Computed values

compound & case & functional & remark & work function Φ [eV] \\
\hline
In7GaSe8 & neutral In vacancy (site 1 of 3) in a sheet, 32-atom cell & DFT (PBEsol) & doubtful & 5.24 \\